Calculated properties

crystal & case & method & remark & result \\
\hline
amorphous oxide with a metal composition of In:Ga:Zn = 5:1:3 & O atom (neighbours Zn at 1.92 Å (which has 4 O), In at 2.04 Å (6 O), In at 2.06 Å (6 O)), quenched sample no. 4, free of defects & HSE06 ΔSCF on r2SCAN geometries & not checked against measurements; a learned potential made the glass & O 1s XPS binding energy shift vs. the mean over O atoms in the defect-free film -0.33 eV \\
a-In-Zn-O (cation ratio In:Zn = 1:1) & O atom (of a hydroxyl; neighbours Zn at 2.01 Å (which has 4 O), In at 2.15 Å (5 O), In at 2.23 Å (7 O); H at 0.997 Å; 1.0 Å from the defect) at interstitial H (charge -1; as a hydroxyl; nearest metals Zn at 2.4 Å, Zn at 2.5 Å, In at 2.5 Å, In at 2.6 Å and In at 2.7 Å) & HSE06 ΔSCF on r2SCAN geometries & a learned potential made the glass; it may ionize in a larger cell; metals trap two of the electrons, and in HSE06 such forms are almost never as stable as charge +1; includes a lasting rearrangement of the glass; without the cell's charged background, about 0.2 eV higher per unit of positive charge & O 1s XPS binding energy shift vs. the mean over O atoms in the defect-free film 1.24 eV \\
a-InGaZnO4 obtained at a quenching rate of 3 K ps⁻¹ & O atom (neighbours Ga at 1.88 Å (which has 4 O), Ga at 1.89 Å (3 O), Ga at 1.92 Å (4 O); 3.01 Å from the defect) at an O vacancy (charge 0; the missing O was bonded to 1 In and 2 Ga; nearest metals Ga at 1.7 Å, In at 1.9 Å, Ga at 2.4 Å, In at 3.3 Å and Ga at 3.4 Å) & r2SCAN ΔSCF & not checked against measurements; a learned potential made the glass & O 1s XPS binding energy shift vs. the mean over O atoms in the defect-free film 0.07 eV \\
amorphous ZrO2/amorphous Al2O3 heterostructure & O atom (bonded to 3 Al at 1.77 to 1.80 Å; 4.7 Å from the defect's centre; 3.4 Å into the amorphous Al2O3 from the interface) at an O vacancy (charge 0; 5.2 Å into the amorphous Al2O3 from the interface) in a stack & HSE06 ΔSCF & atoms' shifts narrowly missed their lab check; one small model of the interface & O 1s CLS vs. the same atom with the defect absent -0.11 eV \\
clean RuAl(110) & O atom (bonded to C; one of 3 alike) of intact adsorbed Mo(CO)6, coverage = 1.00/nm2 & PBEsol ΔSCF on r2SCAN+rVV10 geometries & not checked against measurements; at best metastable, as a reacted form is lower; a charge-transfer final state, so the main line may lie higher & O 1s XPS chemical shift (work function of the adsorbate-free surface added) from O bound to C in gas-phase molybdenum hexacarbonyl -2.45 eV \\
amorphous Al2O3/amorphous InGaZn4O7 heterostructure & O atom (bonded to 3 Al at 1.76 to 1.80 Å; 1.9 Å into the amorphous Al2O3 from the interface) in a stack & HSE06 ΔSCF & atoms' shifts narrowly missed their lab check; one small model of the interface; includes this model's interface dipole & O 1s binding energy shift relative to the average inside the amorphous InGaZn4O7 1.33 eV \\
(2×1)-reconstructed Si(100) surface with one Si–OH and one Si–H per dimer, all Si–OH on the same side of the row & O atom (in CH4O2S, which has no bond to the surface; bonded to S) of reacted MeSO3H (split into CH4O2S (with no bond to the surface) and O (on Si)), coverage = 0.85/nm2 & r2SCAN ΔSCF on r2SCAN+rVV10 geometries & not checked against measurements; other products may be lower & O 1s CLS w.r.t. the S-bound O site of gas-phase MsOH -3.11 eV; initial-state part of the O 1s shift (relative to O bonded to S in gaseous MeSO3H) -1.19 eV; final-state (screening) part of the O 1s shift (relative to O bonded to S in gaseous MeSO3H) -1.92 eV \\
SiO2 layer on the (001) surface of silicon & O atom (bonded to 2 Si at 1.60 to 1.65 Å with an angle of 129°; 3.4 Å from the defect's centre; 1.4 Å into the amorphous SiO2 from the interface) at a Si dangling bond (backed by three Si, a model of the Pb1 centre) (charge -1; 0.4 Å into the Si from the interface) in a stack & PBEsol ΔSCF on HSE06 geometries & atoms' shifts narrowly missed their lab check; one small model of the interface & O 1s chemical shift from the average binding energy in the bulk-like region of the amorphous SiO2 in the absence of the defect -1.44 eV; O 1s initial-state shift with respect to the average binding energy in the interior of the amorphous SiO2 without the defect -0.70 eV; final-state shift ΔEFS(O 1s) vs. the mean line inside a-SiO2 without the defect -0.74 eV \\
amorphous In-Ga-Zn oxide (In:Ga:Zn = 2:1:1) & O atom (neighbours Ga at 1.83 Å (which has 4 O), Ga at 1.91 Å (5 O), In at 2.07 Å (6 O)), defect-free, quenched sample 6 & HSE06 ΔSCF on r2SCAN geometries & not checked against measurements; a learned potential made the glass & O 1s XPS binding energy shift vs. the mean over O atoms in the defect-free film 0.48 eV \\
α-cristobalite SiO2(101) with 4.9 Q³ silanols/nm² & O atom (in C10H11HfO; bonded to H and Hf; accepting an H bond from O, donating an H bond to O) of the adsorbed product of the step O-Hf(C5H5)2Cl* + H2O → O-Hf(C5H5)2(OH)* + HCl (earlier: HfCp2Cl2 binds at O-H and loses Cl as HCl), coverage = 0.61/nm2 & PBEsol ΔSCF on r2SCAN+rVV10 geometries & not checked against measurements; the product may have lower forms & O 1s core-level shift with respect to O bound to 2 H atoms in gaseous H2O -2.98 eV \\
F/a-Al2O3 at 7.2 F atoms nm⁻² & O atom (bonded to H and C; donating an H bond to F) of intact adsorbed HCOOH, coverage = 0.90/nm2 & PBEsol ΔSCF on r2SCAN+rVV10 geometries & not checked against measurements; one small patch, and a learned potential made the glass; the surface is metastable, as it has a lower form; less sure, as electrons probably drifted into a level that the hole pulls down & XPS chemical shift of O 1s vs. O bonded to H and C in the free HCOOH molecule 0.53 eV \\
amorphous oxide with a metal composition of In:Ga:Zn = 2:1:2 & O atom (of a hydroxyl; neighbours Zn at 1.93 Å (which has 4 O), Zn at 2.07 Å (4 O), In at 2.43 Å (5 O); H at 0.979 Å; 0.98 Å from the defect) at interstitial H (charge +1; as a hydroxyl; nearest metals Zn at 2.4 Å, Zn at 2.5 Å, In at 2.8 Å, Ga at 3.0 Å and In at 3.1 Å) & HSE06 ΔSCF on r2SCAN geometries & a learned potential made the glass; without the cell's charged background, about 0.2 eV higher per unit of positive charge & O 1s XPS binding energy shift vs. the mean over O atoms in the defect-free film 1.86 eV \\
fluorinated MgO(111), with 13.1 bridging F per nm² & O atom (bonded to O and 3 Mg of the surface) of adsorbed atomic O, coverage 1.09 per nm² & HSE06 ΔSCF on r2SCAN+rVV10 geometries & not checked against measurements; a bond of the surface opens & O 1s core-level shift with respect to O bound to 2 H atoms in gaseous H2O -1.06 eV \\
a-In-Zn-O (cation ratio In:Zn = 2:1) & O atom (neighbours Zn at 1.97 Å (which has 4 O), In at 2.16 Å (7 O), In at 2.18 Å (5 O), In at 2.21 Å (5 O); 2.51 Å from the defect) at interstitial H (charge -1; as H on metal; nearest metals In at 1.9 Å, In at 1.9 Å, In at 3.0 Å, In at 3.1 Å and In at 3.4 Å) & HSE06 ΔSCF on r2SCAN geometries & not checked against measurements; a learned potential made the glass; the structure isn't a minimum in HSE06; usually not the lowest form at this charge; without the cell's charged background, about 0.2 eV higher per unit of positive charge & O 1s XPS binding energy shift vs. the mean over O atoms in the defect-free film -0.61 eV \\
amorphous oxide with a metal composition of In:Ga:Zn = 1:2:1 & O atom (neighbours Zn at 1.98 Å (which has 5 O), Ga at 2.01 Å (5 O), In at 2.18 Å (5 O), In at 2.25 Å (5 O); 2.79 Å from the defect) at an O vacancy (charge +2; the missing O was bonded to 3 In; nearest metals In at 2.3 Å, In at 2.5 Å, In at 2.7 Å, Ga at 3.3 Å and Ga at 3.9 Å) & r2SCAN ΔSCF & not checked against measurements; a learned potential made the glass; without the cell's charged background, about 0.2 eV higher per unit of positive charge & O 1s XPS binding energy shift vs. the mean over O atoms in the defect-free film 0.23 eV \\
amorphous oxide with a metal composition of In:Ga:Zn = 4:1:1 & O atom (of those within 4 Å) whose 1s level changes most at an O vacancy (charge +2) & HSE06 ΔSCF on r2SCAN geometries & not checked against measurements; a learned potential made the glass; without the cell's charged background, about 0.2 eV higher per unit of positive charge; some sites include a lasting rearrangement of the glass & mean shift in O 1s core-electron binding energy (ΔCEBE) across 16 sites, measured from the oxygen average in the defect-free film 0.43 eV; O 1s core-level shift (CLS) from the mean O 1s BE of the defect-free film, minimum across 16 sites -0.29 eV; O 1s BE shift vs. the defect-free film's O mean (highest of 16 sites) 0.86 eV; average O 1s BE shift for the 3 sites with 2 In and 1 Ga nearest neighbors (vs. the O mean in the defect-free film) 0.51 eV; O 1s core-level shift (CLS) averaged over the 3 sites with 2 In, 1 Ga and 1 Zn as bonded neighbours, referenced to the mean O binding energy in the defect-free film 0.75 eV; average O 1s binding energy shift of the 3 O atoms coordinated by 3 In, with respect to the O average in the defect-free film 0.08 eV \\